When an O atom (bonded to 1 In, 1 Ga and 2 Zn at 1.97 to 2.14 Å) in a-InGaZnO₄ (cooling rate 3 K/ps) (pristine structure from quench run 1) is calculated with LAK on r²SCAN geometries (remark: such values missed their lab check; a learned potential made the glass), the quadrupole coupling C_Q of ¹⁷O is -0.97 MHz.